DFT results

Crystal; Symmetry; System; Theory; Remark; ω_max(Γ) [cm^-1]
CH5NO2; Pc; under an applied pressure of 4 GPa; BEEF-vdW; without LO-TO splitting; 3287
InGa2P3; Cmc21; +2.4% biaxial strain in the (100) plane, other dimensions held; GGA-PBEsol; without LO-TO splitting; 352
WRh; Pmma; -; GGA-PBEsol; without LO-TO splitting; 224
Be2CdZnSe2S2; C2; -; HSE; without LO-TO splitting; 535